First-principles data

## interstitial Rh in amorphous Si4O5N2, charge +1, Fermi level at the gap centre, ⟨lowest-energy site⟩ averaged over the simulation cells
DD-PBE0 on r2SCAN geometries results
remark: not checked against measurements; a learned potential made the glass
solution energy (against a free Rh atom): -2.00 eV

## non-crystalline In-Ga oxide of metal composition In:Ga = 1:1, O atom (neighbours Ga at 2.01 Å (which has 5 O), In at 2.12 Å (5 O), In at 2.16 Å (5 O), In at 2.32 Å (5 O); 2.4 Å from the defect) at an O vacancy (charge +2; the missing O was bonded to 1 In and 2 Ga; nearest metals Ga at 1.9 Å, Ga at 2.1 Å, In at 2.4 Å, In at 3.4 Å and In at 3.6 Å)
r2SCAN results
remark: not checked against measurements; a learned potential made the glass; without the cell's charged background, about 0.2 eV higher per unit of positive charge; with the core hole its sign may differ
initial-state O 1s binding-energy shift (relative to its element's mean in the defect-free film): 0.91 eV
initial-state O 1s binding-energy shift (relative to the same atom without the defect): 1.44 eV

## Ru(0001) (clean surface), Ru atom (bonded to H and 6 C, and to 3 Ru of the surface) of intact adsorbed RuCp2, surface coverage 0.99 nm⁻²
r2SCAN on r2SCAN+rVV10 geometries results
remark: partly dissociated, with a bond stretched by over 18%
Bader charge of Ru (ground state): 0.33 e
Bader charge of Ru (with the core hole, counting its charge): 0.04 e
adsorbate's gain of Bader electrons with the core hole (which overstates the charge transfer): 1.11

## *MoF5 → *MoF4 + *F on C2H5*-precovered Mo(110), 3.6 C2H5* nm⁻², periodic surface cell of 1.12 square nanometres
harmonic transition-state theory on r2SCAN+rVV10//rev-vdW-DF2 results
remark: the same calculation in rev-vdW-DF2 missed its lab check on clean surfaces' barriers; it may split as it lands; may be too fast, as any rise to the separated fragments isn't counted
log10 of the forward rate constant in s⁻¹ (200 °C): 9.0
log10 of the forward rate constant in s⁻¹ (300 °C): 9.7
log10 of the forward rate constant in s⁻¹ (400 °C): 10.1

## surface reaction HCOOH* → HCO* + OH* on the (111) facet of Ir precovered with 3.1 acac nm⁻², 1.61 nm² cell, acac: acetylacetonate
harmonic transition-state theory on rev-vdW-DF2 results
remark: this method missed its lab check on clean surfaces' barriers; the layer rearranges into a lower form than its reference; the layer has a lower arrangement that the search missed; counts from the reactant's rearranged layer; the top may be too high, as its layer is in a higher form than the reactant's; the search may have missed a lower arrangement of the layer
log10 of the forward rate constant in s⁻¹ (200 °C): 1.5
log10 of the forward rate constant in s⁻¹ (300 °C): 3.1
log10 of the forward rate constant in s⁻¹ (400 °C): 4.2

## unsupported (101) slab of rutile SnO2 (space group P42/mnm) containing 3 cation layers, uncovered surfaces
r2SCAN+rVV10 results
remark: not checked against measurements
effective coordination number in cation layer 1 (counted from the surface, mean of both faces): 4.8
effective coordination number in cation layer 2 (counted from the surface, mean of both faces): 5.9

## amorphous multicomponent oxide with In, Ga and Zn cations in a mole ratio of 3:1:1, O atom (bonded to 1 In and 2 Ga; to 2 In and 1 Ga without the defect; 3.62 Å from the defect) at an O vacancy with one H 2.2 Å away (charge -1; as H on metal; the missing O was bonded to 2 In and 1 Zn; the metals nearest to the vacant site are In at 1.6 Å, Zn at 1.7 Å, In at 2.4 Å, Ga at 3.3 Å and In at 3.5 Å)
HSE06 on r2SCAN geometries results
remark: such values missed their lab check; a learned potential made the glass; it may ionize in a larger cell; metals trap two of the electrons, and in HSE06 such forms are almost never as stable as charge +1
quadrupole coupling C_Q of ¹⁷O: 3.49 MHz

## the second transition state in the aqueous cleavage of the Si-N bond of Si(OSiH3)2(NH2)-NHSiH3 (a cluster model of silicon oxynitride) by F⁻ with NH4⁺, 3 further explicit waters, etchant at 1 mol/L, its parts already together, associative path; at this point: H transfer
ωB97M-V/SMD//B3LYP-D4 results
Si-N Wiberg bond order (bond to the leaving group): 0.78
intrinsic atomic orbital charge on the central Si: 1.83 e
intrinsic atomic orbital charge on the leaving N: -1.17 e